Computed values

O-vacancy defect near the interface of an amorphous Al2O3 film on amorphous InGaZn4O7, 1.4 Å deep in the a-InGaZn4O7 layer measured from interface 2, bonded to 2 In and 2 Zn
functional: r2SCAN meta-GGA
remark: one site in one model; one charge is only metastable; the glass itself may hold the carrier; not converged with the cell's size; a lower structure may be missing; the same calculation in HSE06 missed its lab check
+2/+1 CTL referenced to the VBM of amorphous InGaZn4O7: 1.63 eV
+2/0 CTL referenced to the VBM of amorphous InGaZn4O7: 1.35 eV

Hf-site Zn near the a-HfO2/a-InGaZn4O7 interface, distance to interface 1 = 1.0 Å, in a-HfO2, O coordination number 5
functional: HISS
remark: one site in one model; a metastable level in HSE06; the glass itself may hold the carrier; the same calculation in HSE06 missed its lab check
0/-1 CTL referenced to the VBM of amorphous InGaZn4O7: 2.50 eV